DFT results

ZrPb2 in I4/mcm, (101) surface by r2SCAN => WF 3.91 eV
(210)-oriented tetragonal MnFeCo2 surface in P4/mmm by r2SCAN => WF 4.11 eV
(10-11)-oriented trigonal Zr3Si2C2 surface in P-3m1 by PBEsol => WF 3.56 eV
(110)-oriented cubic PtGaAl surface in F-43m by r2SCAN => WF 4.61 eV
(001)-oriented tetragonal Ni3Cd2Al2 surface in I4/mmm, NM calculation by r2SCAN => WF 4.03 eV
(100)-oriented monoclinic NdRuSi2 surface in P21/m by r2SCAN => WF 2.95 eV
(102)-oriented orthorhombic Er2RhSi3 surface in Fmmm by r²SCAN+rVV10 => WF 4.15 eV
V3WRe5Al in I4/mmm, (100) surface by LDA => WF 5.13 eV
Ba2Ac3AsS4 in I4/mmm, (001) surface by r2SCAN => WF 1.22 eV
(10-1)-oriented monoclinic Zr5TaN6 surface in C2/m by r2SCAN => WF 2.31 eV
(211)-oriented cubic LiCu3 surface in Pm-3m by r2SCAN => WF 3.74 eV
(01-18)-oriented rhombohedral NaHfTi2N4 surface in R-3m by r2SCAN => WF 2.73 eV
Nb2FeNiSi2 in Pmc21, (010) surface by r2SCAN => WF 3.96 eV
(010)-oriented monoclinic FeSi surface in C2/m by r2SCAN => WF 4.97 eV
ScTiNiSi2 in Pmmn, (121) surface, no spin by r2SCAN => WF 4.06 eV
(321)-oriented Cr3Si-type V3Pt surface by r2SCAN => WF 4.05 eV
(010)-oriented orthorhombic Ti3SiO surface in Cmcm by r2SCAN => WF 3.76 eV
ZrNiSi in Pnma, (112) surface, no spin by r2SCAN => WF 4.10 eV
(010)-oriented orthorhombic PtSbAs surface in Pbca by r²SCAN+rVV10 => WF 5.06 eV
AsTe5 in Cmmm, (010) surface by r²SCAN+rVV10 => WF 4.63 eV
(100)-oriented orthorhombic Ir3In6Te surface in Fmm2 by r2SCAN => WF 4.24 eV
Tm3Sc2Ru2 in C2/c, (311) surface by r2SCAN => WF 2.86 eV
(11-23)-oriented hexagonal RhB surface by r²SCAN+rVV10 => WF 4.98 eV
(10-2)-oriented monoclinic Sr4ON2 surface in P2/m by r2SCAN => WF 1.92 eV